DFT results

## Si (space group Fd-3m, No. 227), Pb substituting for Si at the interstitial-type Frank partial, Burgers vector 1/3⟨111⟩, line along ⟨110⟩, fault plane (111), core structure: 5/7 ring, with every atom fourfold, one defect per 15.4 Å of line
HSE06 on r2SCAN geometries results
remark: the same calculation in r2SCAN missed its lab check
binding energy to the dislocation in charge state 0 (positive = attractive): 0.86 eV